First-principles data

We ran ωB97M-V//r2SCAN+rVV10 on the reaction O-H* + MoO2Cl2 → O-MoO2Cl* + HCl at a full inhibitor layer of (dimethylamino)trimethylsilane (bound by SiMe3(NMe2) + H* → SiC3H9* + C2H7N; 3.0 per nm²), less one molecule per cell, on hydroxylated m-ZrO2(-111) with 4.5 bridging OH/nm² (1.33 nm² cell) (remark: not checked against measurements; from a constrained structure, not a true saddle; the products lie above the transition state) and found that its apparent activation energy relative to the separated reactants is -2.04 eV and its change in transition-state energy on inhibition, inhibited minus uninhibited, most favourable site on each surface is 0.10 eV.

When the aqueous conversion of [Cu(C2H8N2)(H2O)3]²⁺ (square pyramidal, doublet, ligand bound by 2 amine N) to [Cu(C2H8N2)(H2O)4]²⁺ (octahedral, doublet, ligand bound by 2 amine N) (balanced by liquid water; ligand, in any protonation state: ethylenediamine) is calculated with PBE0-D3(BJ)/SMD//B3LYP-D4 with no outer waters (remark: not checked against measurements), the standard Gibbs free energy change at 25 °C is 5.2 kJ/mol.

When MoO2Cl2 adsorbed on a full inhibitor layer of aniline (bound by aniline + OH* → C6H6N* + H2O; 2.7 per nm²), less one molecule per cell, on a-TiO2 with a surface OH coverage of 4.1 per nm² (1.46 nm² cell) is calculated with optB88-vdW//r2SCAN+rVV10 (remark: not checked against measurements; one patch of a glass that a learned potential made), the ΔE_ads for the molecularly adsorbed state (negative = stable) is -1.45 eV.

When polar orthorhombic Pca2₁ HfO2 with an O vacancy at the 180° domain wall on (100) (with the tetragonal pattern kept and the polar layers in register, charge 0, defect at (0.25, 0.25, 0.25) of the non-polar parent's cell, 4-fold O site, one defect per 51 Å² of wall, wall moving with oxygen staying in its cation tetrahedron) is calculated with PBEsol on r2SCAN+rVV10 geometries (remark: not checked against measurements; depends on the cell's width), the domain-wall motion barrier without the defect, for the same wall area is 0.321 eV.

When a C atom (in CH3; bonded to 3 H, and to 3 Ru of the surface; one of 2 alike) of reacted AlMe3 (split into CH3Al (on Ru) and 2 × CH3 (on Ru)) on clean Ru(0001) (coverage 0.99 per nm²) is calculated with r2SCAN+rVV10 (remark: other products may be lower), the distance from C to its nearest bonded H neighbour is 1.11 Å, the d_max(C–H) is 1.12 Å, the closest C–Ru contact distance to the surface is 2.28 Å, the longest C–Ru(surf) bond length is 2.30 Å and the perpendicular height above the outermost heavy atom of the adsorbate-free substrate is 1.7 Å.

When bis(ethylcyclopentadienyl)ruthenium adsorbed on a full inhibitor layer of (dimethylamino)trimethylsilane (bound by SiMe3(NMe2) + H* → SiC3H9* + C2H7N; 2.7 per nm²) on a-Al2O3 with a surface OH coverage of 7.2 per nm² (1.11 nm² cell, gas at 10 Pa) is calculated with transition-state theory on optB88-vdW//r2SCAN+rVV10 (remark: not checked against measurements; one patch of a glass that a learned potential made; the slab has a lower form; with estimated vibrations), the lg θeq for molecular adsorption at 250 °C, with no reactions considered is -5.0.

We ran HSE on a Ge dangling bond (backed by two Si and one Ge) near the interface of SiO2 on relaxed Si0.5Ge0.5(001) (0.9 Å into the Si0.5Ge0.5 from interface 1, total charge 0, reaction: Ge• + H2O → Ge-OH + H) (remark: one path at one site in one model; the released atom ends up bonded, not free; not checked against measurements) and found that its forward reaction barrier is 1.04 eV.

When the surface reaction AlHF_ads → AlH_ads + F_ads on IrAl(110), Al/Ir termination is calculated with rev-vdW-DF2, the Al–F distance in the transition state, breaking bond is 2.49 Å, the magnitude of the imaginary frequency at the transition state in the rigid-slab approximation is 144 cm-1, the net adsorbate charge at the transition state from Bader analysis is 0.32 e and the ΔE_ZPE‡ for the forward reaction is -0.03 eV.